DFT results

indium phosphide InP, Nb(In), charge +2, atom: P with 1 Nb at 2.40 Å and 3 In at 2.66 Å, 2.4 Å from the defect; r2SCAN ΔSCF (remark: such values missed their lab check, which had only other elements; one k-point can split like atoms by about 0.3 eV); P 2p BE shift vs. pristine crystal: 0.63 eV; initial-state P 2p binding-energy shift with respect to the pristine crystal: 0.65 eV; core-hole screening component of the phosphorus 2p XPS chemical shift vs. the defect-free crystal: -0.02 eV